| Crystal | Symmetry | System | Method | Remark | Formation energy [eV] |
|---|---|---|---|---|---|
| Sr2Au3Bi | Fmmm, orthorhombic | neutral native Au interstitial, 36-atom supercell, referenced to the pure elements | HSE | doubtful: it includes the strain energy of another functional's geometry | 1.03 |